DFT results

Crystal & Symmetry & System & Theory & Displacement of the Cl atom from the nearest ideal Si lattice site [Å] \\
\hline
PdSi & Pnma & added Cl atom, having taken the site of one Si, which it pushed off & r2SCAN & 0.35 \\